Formula & Symmetry & Method & Formation energy referenced to the P4/nmm phases of TaPO$_{5}$ and NbPO$_{5}$ [meV/atom] \\
\hline
TaNbP$_{2}$O$_{10}$ & P4mm & LAK & 1.034 \\